{"compound": "KBC2NH9", "space_group": "P21/c", "method": "HSE06+D3", "computed smallest valence-to-conduction band separation at the same k-point [eV]": 5.11, "density [g cm⁻³]": 1.21, "energy relative to competing phases [meV per atom]": 144}